Calculated properties

When holes in triclinic C18H24CdN10O6 in P-1 is calculated with r2SCAN + SOC (remark: The holes are so heavy that they may hop rather than move in bands, which the calculation assumes), the highest power factor over relaxation time (600 K) is 3.8 ×10¹⁰ W/(m K² s) and the highest power factor over relaxation time (900 K) is 3.8 ×10¹⁰ W/(m K² s). When holes in Bi2MgSe4 in R-3m is calculated with r2SCAN + SOC (remark: The undoped crystal's own electrons and holes change the coefficient by 10 μV/K or more up to 10¹⁸ per cm³ at 600 K and up to 10¹⁹ at 900 K, and the second set's often at heavier doping and lower temperature too. Those values, of which some even have their sign reversed, hang on the gap, and on giving electrons and holes the same relaxation time. r2SCAN usually makes a gap too narrow. HSE06 gives these bands a gap of 0.51 eV), the highest power factor over relaxation time (600 K) is 13 ×10¹⁰ W/(m K² s) and the highest power factor over relaxation time (900 K) is 35 ×10¹⁰ W/(m K² s).